Simulation summary

Y4RuNi3 (I4/mmm), -1.5% (001) biaxial strain
functional: HSE
electronic DOS in a window of about ±0.4 eV centered on the Fermi energy: 0.470 states/eV per atom

C6H6N2O4Se (Cc)
functional: rVV10
remark: doubtful
hole effective mass (harmonic mean over directions): 2.716 mₑ